Computed values

CH2CHCH(ads) → CHCHCH(ads) + H(ads) on Al-terminated Ni2Al3(10-11) by optB88-vdW//rev-vdW-DF2 (remark: the same calculation in rev-vdW-DF2 missed its lab check) -> activation barrier from the adsorbed reactant 1.07 eV
the reaction Cu(hfac)(vtms)* → Cu(CF3C(O)CC(CF3)O)(vtms)* + H* on Al-terminated θ-CuAl2(001) precovered with 13.7 H per nm², 1.83 nm² cell, hfac: hexafluoroacetylacetonate, vtms: vinyltrimethylsilane, SiC5H12 by optB88-vdW//rev-vdW-DF2 (remark: the same calculation in rev-vdW-DF2 missed its lab check on clean surfaces' barriers; the surface itself rearranges; the layer rearranges into a higher form than its reference, and a lower one may exist; it may split as it lands; the barrier may be far too high, as the path may not begin at the reactant's lowest pose; may include a further rebuilding of the surface) -> activation barrier from the adsorbed reactant 3.17 eV